Sc at the coincidence interface of Mo(110) with TiN(001), one solute atom per 0.84 nm², matched at 12:10 surface cells, rotated by 26.2°, TiN strained by -1.9% and -4.1% | DFT (r2SCAN) (remark: not checked against measurements; an idealized interface, with no sites tried inside the TiN; the fracture surfaces are metastable) | free-surface segregation energy from a substitutional site in bulk Mo (negative if bound) (solute on the Mo fracture surface): -1.49 eV